DFT results

low-density amorphous InGaZnO4 (4.75 g/cm³), O atom (bonded to 3 In and 1 Zn; 3.46 Å from the defect) at an O vacancy (charge 0; the missing O was bonded to 1 In, 1 Ga and 1 Zn; nearest metals In at 1.7 Å, Ga at 1.7 Å, Zn at 2.4 Å, Ga at 3.0 Å and Zn at 3.7 Å) by r²SCAN (remark: such values missed their lab check; a learned potential made the glass; the sign means little, as η is near 1) → ¹⁷O quadrupole coupling constant (C_Q) -2.56 MHz, EFG asymmetry parameter η 0.99